First-principles data

| Formula | Case | Theory | Remark | Zr 3d binding energy relative to gas-phase ZrF4 (solid referenced to the Fermi level, gas to the vacuum level) [eV] |
|---|---|---|---|---|
| TiN(001)/monoclinic ZrO2(010)/TiN(001) capacitor with excess oxygen (5.5 atoms/nm²) | mean line of the regular Zr atoms 3 to 5.5 Å from the metal in the monoclinic ZrO2(010) in a stack | PBEsol ΔSCF on r2SCAN geometries | one small model of the interface; the oxide's binding energies are probably too high | -8.98 |